First-principles data

Crystal; Functional; Remark; Result
single Cu-for-Mo substitution 1.2 Å deep in the Si-terminated (10-11) slab of hexagonal MoSi2; r²SCAN+rVV10 on rescaled rev-vdW-DF2 geometries; the same calculation in rev-vdW-DF2 missed its lab check on pure metals; "energy to replace one molybdenum atom with copper using the elemental solids as reservoirs 2.11 eV; energy of segregation from the corresponding site 4.6 Å deep to this site (negative if favorable) -0.88 eV"
As_Al defect 4.2 Å beneath the Al/Ru-terminated (110) surface of RuAl; RPBE on rescaled rev-vdW-DF2 geometries; the same calculation in rev-vdW-DF2 missed its lab check on pure metals; substitution energy E_sub with AsH3 gas minus 3/2 H2 as the As reservoir and solid Al as the Al reservoir 0.30 eV
Ni in place of one Rh atom 5.2 Å below the Rh(110) surface; RPBE on rescaled rev-vdW-DF2 geometries; the same calculation in rev-vdW-DF2 missed its lab check on pure metals; energy of substituting an atom from ferromagnetic solid nickel for rhodium, with the removed atom going to solid rhodium 0.12 eV
Pt in place of one Ru atom 3.9 Å below the stepped Ru(10-15) surface; RPBE on rescaled rev-vdW-DF2 geometries; the same calculation in rev-vdW-DF2 missed its lab check on pure metals; energy to replace one ruthenium atom with platinum using the elemental solids as reservoirs -0.01 eV